First-principles data

compound  space group  method  in-plane effective electron mass m*<sub>e</sub>,∥ [m_e]  conduction-band density-of-states effective mass [m_e]  conduction band effective density of states N<sub>c</sub> at 300 K [cm⁻³]  energy of the next conduction band above the lowest one [eV]  hole effective mass m<sub>p</sub>* [m_e]  hole mass m<sub>h</sub> along the layers [m_e]
Pb3(BO3)2  C2/m  r2SCAN+rVV10  0.51  1.5  4.7e+19  0.46  1.2  2.3
HfS<sub>2</sub>Cl<sub>2</sub>  C2/m  r2SCAN+rVV10  2.3  2.9  1.2e+20  0.31  2.2  4.0